DFT results

Q: What does r²SCAN+rVV10 give for SnCl4 adsorbed on Si(100)-(2×1), with one Cl on each dimer atom (1.18 nm² cell)?
A: The shortest distance from the molecule's Sn to the surface's Cl is 3.75 Å.